DFT results

Compound	Space group	Functional	Decrease in the HSE06 bandgap on including SOC [eV]	HSE06 band gap without SOC [eV]
PoTeSe	P21/m	HSE06 with spin-orbit coupling	0.00	0.00
Bi2Sb2Te3	R-3m	HSE06 with spin-orbit coupling	0.00	0.00